DFT results

| Formula | Symmetry | System | Theory | Remark | Specific surface energy [J/m2] |
|---|---|---|---|---|---|
| Mg1 Pd1 Si2 Sr1 (100) | I-4m2, tetragonal | 4.2 Å thick film | DFT-LDA | doubtful: it includes the strain energy of another functional's geometry | 1.2 |
| Mn3 Si4 (001) | I4/mmm, tetragonal | 9.2 Å thick film | HSEsol | doubtful: it includes the strain energy of another functional's geometry | 2.7 |
| Al1 Mg1 Y1 (10-10) | P-62m, hexagonal | 19.0 Å thick film | PET-OMAD-S (machine-learned potential) | - | 1.3 |
| C1 Mo2 N3 Nb2 (110) | P2/m, monoclinic | 5.1 Å thick film | PET-MAD-S 1.6 (machine-learned potential) | - | 2.1 |